{"compound": "CoNi7Si2Ge2", "space_group": "Pm, #6", "system": "Ga_Si (next to 10 Ni), 1 out of 4", "method": "PBEsol", "ΔE_sub [eV]": 0.6}
{"compound": "BaCaSi", "space_group": "Pnma", "system": "(010) surface, 12.5 Å film", "method": "HSE06", "theoretical minimum direct band gap [eV]": 0.647}
{"compound": "MoCr4", "space_group": "I4/m, #87", "method": "PBEsol", "DOS within ~0.2 eV of E_F [states/eV per atom]": 0.729}
{"compound": "Sr2RuNbO6", "space_group": "Fm-3m", "system": "Ni substituting for Ru, 1 in 4", "method": "HSE06", "net spin magnetic moment per cell [μ_B]": 6, "highest spin moment of any atom [μ_B]": 1.705}
{"compound": "Hf2Ta2CN3", "space_group": "P-3m1", "method": "AM05", "DOS within ~0.2 eV of E_F [states/eV per atom]": 0.319}
{"compound": "BaMoSbO6", "space_group": "P312, #149", "system": "Ba_i^×, 27-atom supercell", "method": "PBEsol", "DOS within ~0.4 eV of E_F [states/eV per atom]": 0.205}
{"compound": "Co2Si3", "space_group": "P-3m1, #164", "system": "(0001) surface, 13.9-Å-thick slab", "method": "r2SCAN", "mean NN distance [angstrom]": 2.276, "slab thickness d between the centres of the outermost atoms [angstrom]": 12.50, "minimum interatomic distance [angstrom]": 2.218}
{"compound": "Hf5Zn3", "space_group": "P4/mmm, #123", "system": "(110) surface, 11.3-Å-thick slab", "method": "N12", "theoretical VBM–CBM gap [eV]": 0.0}